Pt2Ni2Ga3Al3 [Pm], +3% biaxial strain in the (001) plane by LDA (VWN) => density of states within about 0.2 eV of the Fermi level 0.238 states/eV per atom
tetragonal Sb (elemental antimony) [P4/mmm] by DFT (PBEsol) => density of states within about 0.4 eV of the Fermi level 0.508 states/eV per atom, highest zone-centre vibration of the computed cell 90.30 cm⁻¹